According to r²SCAN, a Ga atom (neighbours O at 1.82, 1.95 and 1.98 Å; H at 1.56 Å; nearest metal Zn at 3.08 Å; 1.56 Å from the defect) at an O vacancy holding one H (charge -1; as H on metal; the missing O was bonded to 3 Ga; nearest metals Ga at 1.7 Å, Ga at 2.0 Å, Ga at 2.2 Å, Ga at 3.0 Å and Zn at 3.3 Å) in amorphous InGaZnO4 (cooled at 3 K/ps) (remark: not checked against measurements; a learned potential made the glass; metals trap two of the electrons, and in HSE06 such forms are almost never as stable as charge +1; without the cell's charged background, about 0.2 eV higher per unit of positive charge; with the core hole its sign may differ) has an initial-state Ga 1s core-level binding energy shift relative to the Ga average in the defect-free film of -0.17 eV and an initial-state Ga 1s core-level binding energy shift relative to the same atom in the defect-free structure of -0.26 eV. At the r²SCAN level, a Ga atom (bonded to 4 O; 2.65 Å from the defect) at interstitial H (charge -1; as a hydroxyl; nearest metals Zn at 2.4 Å, Ga at 2.4 Å, Zn at 2.5 Å, Zn at 2.6 Å and Ga at 2.6 Å) in amorphous In-Ga-Zn-O (In:Ga:Zn = 1:3:6) (remark: not checked against measurements; a learned potential made the glass; metals trap two of the electrons, and in HSE06 such forms are almost never as stable as charge +1; includes a lasting rearrangement of the glass; without the cell's charged background, about 0.2 eV higher per unit of positive charge; with the core hole its sign may differ) shows an initial-state Ga 1s core-level binding energy shift relative to the Ga average in the defect-free film of 0.16 eV and an initial-state Ga 1s core-level binding energy shift relative to the same atom in the defect-free structure of -0.11 eV. According to r²SCAN, a Ga atom (bonded to 4 O; 3.65 Å from the defect) at an O vacancy holding one H (charge +1; as H on metal; the missing O was bonded to 2 Ga and 1 Zn; nearest metals Ga at 1.8 Å, Zn at 2.0 Å, Ga at 2.8 Å, Ga at 3.5 Å and Ga at 3.6 Å) in amorphous Ga-Zn oxide (Ga:Zn = 1:1) (remark: not checked against measurements; a learned potential made the glass; without the cell's charged background, about 0.2 eV higher per unit of positive charge; with the core hole its sign may differ) has an initial-state Ga 1s core-level binding energy shift relative to the Ga average in the defect-free film of -0.06 eV and an initial-state Ga 1s core-level binding energy shift relative to the same atom in the defect-free structure of 0.13 eV. At the r²SCAN level, a Ga atom (bonded to 4 O; 3.37 Å from the defect) at an O vacancy holding one H (charge +1; as H on metal; the missing O was bonded to 3 Ga; nearest metals Ga at 1.7 Å, Ga at 2.1 Å, Ga at 2.2 Å, Ga at 3.4 Å and Ga at 3.6 Å) in a-InGaO (In:Ga = 1:5) (remark: not checked against measurements; a learned potential made the glass; the structure isn't a minimum in HSE06; without the cell's charged background, about 0.2 eV higher per unit of positive charge; with the core hole its sign may differ) shows an initial-state Ga 1s core-level binding energy shift relative to the Ga average in the defect-free film of 0.37 eV and an initial-state Ga 1s core-level binding energy shift relative to the same atom in the defect-free structure of 0.17 eV. According to r²SCAN, a Ga atom (bonded to 4 O; 3.31 Å from the defect) at an O vacancy holding one H (charge +1; as H on metal; the missing O was bonded to 2 Ga and 2 Zn; nearest metals Ga at 1.7 Å, Ga at 2.2 Å, Zn at 2.5 Å, Zn at 2.5 Å and Zn at 2.9 Å) in a-GaZnO (Ga:Zn = 2:1) (remark: not checked against measurements; a learned potential made the glass; without the cell's charged background, about 0.2 eV higher per unit of positive charge; with the core hole its sign may differ) has an initial-state Ga 1s core-level binding energy shift relative to the Ga average in the defect-free film of -0.09 eV and an initial-state Ga 1s core-level binding energy shift relative to the same atom in the defect-free structure of 0.29 eV. At the r²SCAN level, a Ga atom (bonded to 5 O; 3.61 Å from the defect) at an O vacancy (charge +2; the missing O was bonded to 1 Ga and 2 Zn; nearest metals Zn at 2.3 Å, Zn at 2.6 Å, Ga at 2.9 Å, Zn at 3.1 Å and Zn at 3.1 Å) in amorphous Ga-Zn oxide (Ga:Zn = 1:2) (remark: not checked against measurements; a learned potential made the glass; without the cell's charged background, about 0.2 eV higher per unit of positive charge; with the core hole its sign may differ) shows an initial-state Ga 1s core-level binding energy shift relative to the Ga average in the defect-free film of 0.40 eV and an initial-state Ga 1s core-level binding energy shift relative to the same atom in the defect-free structure of -0.04 eV. At the r²SCAN level, a Ga atom (neighbours O at 1.84, 1.90, 1.93 and 1.95 Å; H at 1.69 Å; nearest metal Zn at 2.93 Å; 1.69 Å from the defect) at an O vacancy with one H 6.8 Å away (charge +1; as H on metal; the missing O was bonded to 2 In, 1 Ga and 1 Zn; the metals nearest to the vacant site are Zn at 1.9 Å, In at 1.9 Å, Ga at 2.3 Å, In at 2.5 Å and In at 3.4 Å) in amorphous In-Ga-Zn-O (In:Ga:Zn = 3:2:1) (remark: not checked against measurements; a learned potential made the glass; includes a lasting rearrangement of the glass; without the cell's charged background, about 0.2 eV higher per unit of positive charge; with the core hole its sign may differ) shows an initial-state Ga 1s core-level binding energy shift relative to the Ga average in the defect-free film of -0.26 eV and an initial-state Ga 1s core-level binding energy shift relative to the same atom in the defect-free structure of 0.22 eV. At the r²SCAN level, a Ga atom (bonded to 4 O; 3.31 Å from the defect) at interstitial H (charge -1; as H on metal; nearest metals In at 1.8 Å, In at 1.9 Å, Ga at 2.6 Å, Ga at 3.0 Å and Ga at 3.1 Å) in a-InGaO (In:Ga = 1:2) (remark: not checked against measurements; a learned potential made the glass; usually not the lowest form at this charge; includes a lasting rearrangement of the glass; without the cell's charged background, about 0.2 eV higher per unit of positive charge; with the core hole its sign may differ) shows an initial-state Ga 1s core-level binding energy shift relative to the Ga average in the defect-free film of 0.29 eV and an initial-state Ga 1s core-level binding energy shift relative to the same atom in the defect-free structure of -0.24 eV. At the r²SCAN level, a Ga atom (bonded to 4 O; 2.80 Å from the defect) at interstitial H (charge -1; as H on metal; nearest metals Zn at 1.8 Å, In at 2.0 Å, Zn at 2.6 Å, Ga at 2.8 Å and Ga at 2.9 Å) in amorphous In-Ga-Zn oxide (In:Ga:Zn = 1:3:2) (remark: not checked against measurements; a learned potential made the glass; usually not the lowest form at this charge; without the cell's charged background, about 0.2 eV higher per unit of positive charge; with the core hole its sign may differ) shows an initial-state Ga 1s core-level binding energy shift relative to the Ga average in the defect-free film of -0.37 eV and an initial-state Ga 1s core-level binding energy shift relative to the same atom in the defect-free structure of -0.16 eV. According to r²SCAN, a Ga atom (bonded to 4 O; 3.51 Å from the defect) at an O vacancy (charge 0; the missing O was bonded to 3 Ga; nearest metals Ga at 1.4 Å, Ga at 1.6 Å, Ga at 2.0 Å, Ga at 2.8 Å and Zn at 3.1 Å) in amorphous Ga-Zn oxide (Ga:Zn = 5:1) (remark: not checked against measurements; a learned potential made the glass; with the core hole its sign may differ) has an initial-state Ga 1s core-level binding energy shift relative to the Ga average in the defect-free film of -0.29 eV and an initial-state Ga 1s core-level binding energy shift relative to the same atom in the defect-free structure of -0.07 eV. At the r²SCAN level, a Ga atom (bonded to 4 O; 3.75 Å from the defect) (the lower in shift of 2 such) at an O vacancy holding one H (charge -1; as H on metal; the missing O was bonded to 2 In and 1 Ga; nearest metals In at 2.0 Å, In at 2.1 Å, Ga at 2.1 Å, Zn at 2.7 Å and Zn at 3.2 Å) in amorphous In-Ga-Zn oxide (In:Ga:Zn = 2:1:1) (remark: not checked against measurements; a learned potential made the glass; it may ionize in a larger cell; metals trap two of the electrons, and in HSE06 such forms are almost never as stable as charge +1; without the cell's charged background, about 0.2 eV higher per unit of positive charge; with the core hole its sign may differ) shows an initial-state Ga 1s core-level binding energy shift relative to the Ga average in the defect-free film of 0.00 eV and an initial-state Ga 1s core-level binding energy shift relative to the same atom in the defect-free structure of -0.23 eV. At the r²SCAN level, a Ga atom (bonded to 5 O; 3.73 Å from the defect) at an O vacancy (charge 0; the missing O was bonded to 3 Ga; nearest metals Ga at 1.6 Å, Ga at 1.7 Å, Ga at 1.8 Å, Ga at 3.2 Å and Ga at 3.4 Å) in amorphous-phase Ga$_{2}$O$_{3}$ (remark: not checked against measurements; a learned potential made the glass; with the core hole its sign may differ) shows an initial-state Ga 1s core-level binding energy shift relative to the Ga average in the defect-free film of -0.06 eV and an initial-state Ga 1s core-level binding energy shift relative to the same atom in the defect-free structure of -0.04 eV. According to r²SCAN, a Ga atom (bonded to 4 O; 3.03 Å from the defect) at an O vacancy (charge +2; the missing O was bonded to 2 Ga and 1 Zn; nearest metals Ga at 2.1 Å, Ga at 2.4 Å, Ga at 2.8 Å, Ga at 3.0 Å and Zn at 3.2 Å) in amorphous In-Ga-Zn-O (In:Ga:Zn = 1:4:1) (remark: not checked against measurements; a learned potential made the glass; without the cell's charged background, about 0.2 eV higher per unit of positive charge; with the core hole its sign may differ) has an initial-state Ga 1s core-level binding energy shift relative to the Ga average in the defect-free film of -0.07 eV and an initial-state Ga 1s core-level binding energy shift relative to the same atom in the defect-free structure of 0.07 eV. According to r²SCAN, a Ga atom (bonded to 4 O; 3.61 Å from the defect) at an O vacancy holding two H (charge 0; as two H on metals; the missing O was bonded to 1 In and 2 Ga; nearest metals In at 1.9 Å, Ga at 2.0 Å, Ga at 2.5 Å, Ga at 3.2 Å and Ga at 3.6 Å) in amorphous In-Ga-Zn-O (In:Ga:Zn = 2:3:1) (remark: not checked against measurements; a learned potential made the glass; includes a lasting rearrangement of the glass; with the core hole its sign may differ) has an initial-state Ga 1s core-level binding energy shift relative to the Ga average in the defect-free film of 0.07 eV and an initial-state Ga 1s core-level binding energy shift relative to the same atom in the defect-free structure of -0.26 eV. At the r²SCAN level, a Ga atom (bonded to 4 O; 3.98 Å from the defect) at an O vacancy (charge 0; the missing O was bonded to 4 In; nearest metals In at 1.7 Å, In at 1.9 Å, In at 2.3 Å, In at 2.4 Å and Ga at 3.5 Å) in a-InGaO (In:Ga = 2:1) (remark: not checked against measurements; a learned potential made the glass; it may ionize in a larger cell; with the core hole its sign may differ) shows an initial-state Ga 1s core-level binding energy shift relative to the Ga average in the defect-free film of -0.21 eV and an initial-state Ga 1s core-level binding energy shift relative to the same atom in the defect-free structure of 0.28 eV. According to r²SCAN, a Ga atom (bonded to 4 O; 3.28 Å from the defect) at an O vacancy holding two H (charge +2; as one H on metal and a hydroxyl; the missing O was bonded to 1 In, 1 Ga and 2 Zn; nearest metals Ga at 1.9 Å, Zn at 2.0 Å, In at 2.6 Å, Ga at 3.3 Å and Zn at 3.5 Å) in amorphous In-Ga-Zn oxide (In:Ga:Zn = 1:1:4) (remark: not checked against measurements; a learned potential made the glass; the structure isn't a minimum in HSE06; without the cell's charged background, about 0.2 eV higher per unit of positive charge; with the core hole its sign may differ) has an initial-state Ga 1s core-level binding energy shift relative to the Ga average in the defect-free film of -0.21 eV and an initial-state Ga 1s core-level binding energy shift relative to the same atom in the defect-free structure of 0.11 eV.